DFT-r2SCAN gives barium bismuth oxide (Ba3Bi2O6) [I4/mmm] a band-gap shift per unit pressure of -31.2 meV/GPa, a theoretical dE_g/d ln V of 2.43 eV, a theoretical V(∂Eg^dir/∂V) of 0.26 eV and a bulk modulus B of 77.7 GPa.
DFT-r2SCAN gives intermetallic Zr3RuRh2 [P4/mmm] an average partial charge on zirconium by Bader partitioning of 1.56 e, an average partial charge on ruthenium by Bader partitioning of -1.56 e and an average partial charge on rhodium by Bader partitioning of -1.56 e.
DFT-r2SCAN predicts that intermetallic V3W13 [Amm2] has a reflectivity (450 nm) of 52 %, a reflectivity (550 nm) of 54 %, a reflectivity (633 nm) of 58 % and a reflectivity (650 nm) of 59 %.
DFT-r2SCAN predicts that TaFe2Al5 [I4/mmm] has a density of states at the Fermi level with spin-orbit coupling of 0.35 per eV per atom and an atomisation energy per atom including spin-orbit effects of 4.58 eV atom⁻¹.
DFT-HSE06 predicts that calcium erbium sulfide (CaEr2S4) [Pnma] (remark: 4f levels left out) has a theoretical E_gap of 2.4 eV.
DFT-r2SCAN predicts that CaLa2Ag [Immm] has a real part of the dielectric function at 633 nm of -10 and an optical dielectric constant (imaginary part, 633 nm) of 18.
r²SCAN+U+rVV10 gives potassium thallium titanium chloride (K2TlTiCl6) [P-1] a distance to the convex hull of 40 meV atom⁻¹, a volumetric mass density of 3.12 g cm⁻³ and a spin-orbit-corrected formation energy per atom of -1.873 eV atom⁻¹.
DFT-r2SCAN gives yttrium ruthenium aluminum carbide (Y2RuAlC) [P4/mmm] an average partial charge on yttrium by Bader partitioning of 1.63 e, an average partial charge on ruthenium by Bader partitioning of -0.65 e, an average partial charge on aluminum by Bader partitioning of -1.06 e and an average partial charge on carbon by Bader partitioning of -1.56 e.
DFT-r2SCAN gives lanthanum copper gold germanide (La2Cu4AuGe3) [P-4m2] a width of the energy range where the principal components of Re ε differ in sign of 0.00 eV and an average interband ε₂ between 800 and 2500 nm of 35.
DFT-r2SCAN predicts that barium yttrium copper oxide (Ba2YCu4O8) [Cmmm] has an EFG tensor eigenvalue Vzz for Ba of 10.4 ×10²¹ V/m², a Ba-site field-gradient asymmetry parameter of 0.64, an unsigned quadrupole coupling constant (QCC) of Ba of 59.3 MHz, a Ba NQR frequency ν_NQR (highest line) of 31.6 MHz, an EFG tensor eigenvalue Vzz for Y of -1.84 ×10²¹ V/m² and an Y-site field-gradient asymmetry parameter of 0.33.
r²SCAN+rVV10 predicts that NpHICl [R3m] has a theoretical E_gap of 1.8 eV.
r²SCAN+rVV10 predicts that lanthanum tin bismuth telluride (La8SnBi4Te3) [R-3m] has a 5d orbital population per La atom (occupied states) of 2.0, a 4f orbital population per La atom (occupied states) of 0.2, an occupied La 4f band centre relative to EF of -1.80 eV, a 5s orbital population per Sn atom (occupied states) of 1.4, an occupied Sn 5s band centre relative to EF of -6.84 eV and a 5p orbital population per Sn atom (occupied states) of 3.1.
r²SCAN+rVV10 gives potassium yttrium protactinium sulfide (K3Y3PaS8) [R-3m] a net magnetic moment μ of 0.1 μB per atom.
r²SCAN+rVV10 predicts that Ag2Ga2Te3Se [C2] has an electron effective mass of 0.10 m0.
DFT-r2SCAN predicts that barium silver silicide (BaAgSi) [Immm] has an average partial charge on barium by Bader partitioning of 1.27 e, an average partial charge on silver by Bader partitioning of -0.62 e and an average partial charge on silicon by Bader partitioning of -0.65 e.
DFT-r2SCAN gives Na2Cu2US4 [C2/m] an electron effective mass for density of states calculations of 9.5 m0, an electron effective density of states (Nc) at 300 K of 7.4e+20 cm⁻³, an energy separation to the next conduction band of the same spin of 0.12 eV, a hole effective mass of 1.5 m0, a hole DOS mass mdh of 5.7 m0 and a valence-band effective DOS at 300 K of 3.4e+20 cm⁻³.